DFT results

| Crystal | Space group | Case | Method | Remark | Density of states within about 0.2 eV of the Fermi energy [states/eV per atom] |
|---|---|---|---|---|---|
| C15 HfW2 | - | - | DFT-PBEsol | - | 0.434 |
| Ti6GaPb | P-6m2 | +3% uniaxial strain along [11-20], other dimensions held | DFT-PBEsol | doubtful | 0.968 |
| NbTe2 | - | sheet, in the unit cell of MoTe2 | DFT-PBE | - | 1.280 |
| FeB-type TiSi | - | (010) in-plane biaxial strain of +3% | SCAN | - | 0.330 |